Calculated properties

Mg5S2Se2Te2Zn (space group P1)
functional: r2SCANh
remark: doubtful: it includes the strain energy of another functional's geometry
energy of mixing ΔE_mix (reference states: Zn3SSeTe and Mg3SSeTe, both in space group Cm): 15.00 meV per atom